DFT results

U3Ru2Si4 (P-62m) by r2SCAN meta-GGA → maximum local moment m<sub>max</sub> 2.00 Bohr magnetons, saturation magnetization 0.00 T, absolute DOS spin polarization at E<sub>F</sub> 0.0 %, energy gain of the FM state over the most stable alternative spin configuration -28 meV per magnetic atom
BeCO<sub>3</sub> (Pma2, #28) by PBE0 → calculated direct band gap 8.84 eV, crystal density 2.24 g/cm3, E<sub>compound</sub> − E<sub>competing</sub> phases 6 meV/atom
quaternary Heusler MnCoNiSn (F-43m) by DFT (PBE) → crystal density 8.77 g/cm3, E<sub>compound</sub> − E<sub>competing</sub> phases 57 meV/atom, cohesive energy per atom 4.30 eV atom⁻¹, density of states at the Fermi energy 0.97 per eV per atom
1T-TiTe2 (P-3m1) by rev-vdW-DF2 → crystal density 6.32 g/cm3, density of states at the Fermi energy 0.52 per eV per atom; vs measured: density = 6.28 g/cm³
BaSc2F8 (Cmmm) by r2SCAN meta-GGA → crystal density 3.08 g/cm3, cohesive energy per atom 5.77 eV atom⁻¹
Mg<sub>2</sub>N<sub>2</sub>Zn (C2/m, #12) by HSE06 hybrid DFT → calculated direct band gap 1.71 eV, crystal density 3.95 g/cm3
BiLiSr (P6<sub>3</sub>/mmc, #194) by HSE06 hybrid DFT → net magnetization 0.00 μB/atom
CuNaS<sub>2</sub>Zn (P2<sub>1</sub>/m, #11) by HSEsol → formation energy per atom -0.87 eV atom⁻¹
AgTe<sub>2</sub>Y (R3m, #160) by HSE06 hybrid DFT → calculated E<sub>g</sub> 1.27 eV
CmB<sub>3</sub>C<sub>3</sub> (Pm-3n, #223) by r2SCAN meta-GGA → elastic shear modulus 196.1 GPa, E 470 GPa
BaO<sub>3</sub>Th (Imma, #74) by HSE06 hybrid DFT → net magnetization 0.00 μB/atom
H<sub>2</sub>Mg<sub>4</sub>Pt<sub>3</sub> (I4/mmm, #139) by r2SCAN meta-GGA → crystal density 9.67 g/cm3, E<sub>compound</sub> − E<sub>competing</sub> phases 83 meV/atom, cohesive energy per atom 3.79 eV atom⁻¹, density of states at the Fermi energy 0.15 per eV per atom
NdNi4B (P6/mmm) by DFT (PBE) → compression modulus 150 GPa
AgAs<sub>5</sub>CdSi<sub>3</sub> (P1, #1) by HSE06 hybrid DFT → calculated E<sub>g</sub> 1.14 eV
Mg<sub>2</sub>O<sub>6</sub>ReTc (R3, #146) by r2SCAN meta-GGA → volume 10.6 Å^3/atom
Al<sub>3</sub>NiTi<sub>2</sub> (P6<sub>3</sub>/mmc, #194) by r2SCAN meta-GGA → formation energy per atom -0.54 eV atom⁻¹
Nb2VS4 (Pc) by r2SCAN+rVV10 → crystal density 5.01 g/cm3, E<sub>compound</sub> − E<sub>competing</sub> phases 42 meV/atom, cohesive energy per atom 5.74 eV atom⁻¹
CoNiPt2 (P4/mmm) by r2SCAN meta-GGA → maximum local moment m<sub>max</sub> 2.22 Bohr magnetons, saturation magnetization 0.83 T, absolute DOS spin polarization at E<sub>F</sub> 59 %, energy gain of the FM state over the most stable alternative spin configuration 44 meV per magnetic atom
CrHO<sub>2</sub> (Pnma, #62) by r2SCAN+rVV10 → formation energy per atom -1.98 eV atom⁻¹; vs measured: Cr2O3(H2O) (phase not stated): formation enthalpy = -360 kcal/mol, or -1.95 eV/atom (298 K)
Al<sub>2</sub>Co<sub>2</sub>La (I4/mmm, #139) by r2SCAN meta-GGA → net magnetization 0.00 μB/atom
CsHf<sub>2</sub>LaO<sub>6</sub> (Cmmm, #65) by HSE06 hybrid DFT → calculated direct band gap 5.16 eV
Bi<sub>4</sub>CdMg<sub>5</sub> (R3m, #160) by r2SCAN meta-GGA → E<sub>compound</sub> − E<sub>competing</sub> phases 24 meV/atom, density of states at the Fermi energy 0.09 per eV per atom
Rh<sub>6</sub>Si<sub>4</sub>Zr (P-6m2, #187) by r2SCAN meta-GGA → volume 14.1 Å^3/atom
Mg3Ag8Ga5 (Cmmm) by r2SCAN meta-GGA → calculated E<sub>g</sub> 0.00 eV